Calculated properties

Mo₂Ga₂C (space group No. 194) | GGA-PBEsol | density of states within about 0.4 eV of the Fermi energy: 0.406 states/eV per atom | Hill-averaged shear modulus GH: 92.24 GPa | VRH Young's modulus: 234.2 GPa | elastic stiffness c11: 270.4 GPa | elastic stiffness c12: 77.36 GPa | elastic stiffness c13: 122.8 GPa
HfSnPt₂Se₈ (space group No. 2), Sn-site Ta, on 1 of 4 sublattice sites | rev-vdW-DF2 | density of states within about 0.4 eV of the Fermi energy: 0.209 states/eV per atom
Co₃Pt (space group No. 139) | r²SCAN | density of states within about 0.4 eV of the Fermi energy: 0.870 states/eV per atom | electron spin polarization in an energy window around EF: -73.62 % | max. atomic spin moment ms: 2.073 μ_B
TiMoCu (space group P4/nmm), neutral Mo-on-Cu antisite, 24-atom cell | HISS | density of states within about 0.4 eV of the Fermi energy: 0.403 states/eV per atom
In₃NAsSb (space group No. 44), N-site S, on 1 of 5 sublattice sites | HSE | density of states within about 0.4 eV of the Fermi energy: 0.118 states/eV per atom
Zr₅Te₄ (space group No. 87), Te-site Se, on 1 of 12 sublattice sites | HSE | density of states within about 0.4 eV of the Fermi energy: 0.524 states/eV per atom
Mg₂CrMn₃S₈ (space group No. 166) | GGA-PBEsol | density of states within about 0.4 eV of the Fermi energy: 0.598 states/eV per atom | electron spin polarization in an energy window around EF: -67.63 % | max. atomic spin moment ms: 2.611 μ_B
Ti₄Ni₄GeSi₃ (space group No. 6), Ti-site Sc (next to 1 Ge, 6 Ni and 4 Si), with 25% scandium | LDA | density of states within about 0.4 eV of the Fermi energy: 0.620 states/eV per atom
Nb₂PtSi₂ (space group No. 127) | HSE | density of states within about 0.4 eV of the Fermi energy: 0.427 states/eV per atom
VFe4Ga3 (space group I4/mmm), neutral Ga-on-Fe antisite, 32-atom cell | r²SCAN (remark: doubtful: it relaxed to a cell whose proportions differ from the given one's by over 8%) | density of states within about 0.4 eV of the Fermi energy: 0.662 states/eV per atom | electron spin polarization in an energy window around EF: -45.88 % | net spin magnetic moment per cell: 26.91 μ_B | max. atomic spin moment ms: 2.524 μ_B
Ba2IrBiN (space group P4/mmm), Ru substituting for Ir, 1 in 6 | r²SCAN | density of states within about 0.4 eV of the Fermi energy: 0.377 states/eV per atom
La₂ZnGa₂ (space group No. 12) | LDA | density of states within about 0.4 eV of the Fermi energy: 0.755 states/eV per atom
strontium triarsenide (space group No. 12), As-site Ge (6-fold site), with 8.33% germanium | optB88-vdW | density of states within about 0.4 eV of the Fermi energy: 0.165 states/eV per atom
In₂GaTe₃ (space group No. 164) | GGA-PBEsol (remark: doubtful) | density of states within about 0.4 eV of the Fermi energy: 0.435 states/eV per atom
Y2IrPt3Al4 (space group P-4m2), La substituting for Y, 1 in 8 | HISS | density of states within about 0.4 eV of the Fermi energy: 0.422 states/eV per atom
D022 vanadium trialuminide, vanadium-site Ga, on 1 of 9 sublattice sites | HSE | density of states within about 0.4 eV of the Fermi energy: 0.233 states/eV per atom